Computed values

crystal  space group  case  functional  remark  result
Hf$_2$Mg$_3$  R$\bar{3}$m, no. 166  (11$\bar{2}$0) face, 11.1 Å film  MS0  -  DOS within ~0.2 eV of E$_F$ 0.690 states/eV per atom
CuAgY  I4mm, no. 107  Sr-on-Y substitution, 1 in 9  mBEEF  -  DOS within ~0.4 eV of E$_F$ 0.389 states/eV per atom
K2Sb2STe3  P1  -  HSE  -  ρ$_{calc}$ 3.927 g/cm3; mean nearest-neighbor separation 2.814 Å; lattice parameter a 6.672 Å; b 7.055 Å; unit-cell edge length c 7.599 Å; mean Te–neighbor distance (2 nearest neighbors) 2.929 Å
MgBa$_5$  P4/mmm, no. 123  (110) face, 9.2 Å film  r²SCAN  -  mean nearest-neighbor separation 4.089 Å; slab thickness between the outermost nuclei 6.405 Å; shortest interatomic distance d$_{min}$ 3.645 Å
VSn4Se10  C2/m  sheet, 1 layer  PBEsol+DMFT  -  maximum dynamically screened moment of a d shell in the paramagnetic state 1.117 Bohr magnetons; max. instantaneous d moment 1.986 Bohr magnetons; quasiparticle mass renormalisation 1.806
Mg2Y2Cu  Ibam  (100) surface, 12.7 Å film  r2SCAN+D3(BJ)+SOC  -  computed energy gap 0.0 eV
Mo$_2$Nb$_2$O$_{11}$  R$\bar{3}$m, no. 166  atomically thin sheet, 2 layers  rVV10  -  ionization energy 8.8 eV
Zn$_2$HgS$_2$Se  R3m, no. 160  P-on-S substitution (next to 4 Zn), 1 in 8  revM11  -  computed occupied-unoccupied gap 0.000 eV
Ga$_2$MnMg$_6$  P$\bar{6}$2m, no. 189  (10$\bar{1}$0) face, 13.9 Å film  GGA-PBEsol  not the ground state  electron work function 3.9 eV
Fe$_2$Mn  Fmmm, no. 69  (001) face, 17.9 Å film  r²SCAN  -  electron work function 5.0 eV
BiAg$_2$LiCl$_6$  R3, no. 146  neutral Cl-site vacancy (site 1 of 2), 30-atom cell  GGA-PBEsol  -  total spin magnetic moment of the cell 1 Bohr magnetons; largest local magnetic moment (spin contribution) 0.315 Bohr magnetons
Mg2Zn8Se2Te5S3  Pm  -  PBEsol+D3(BJ)  doubtful: it includes the strain energy of another functional's geometry  enthalpy of formation -0.5 eV/atom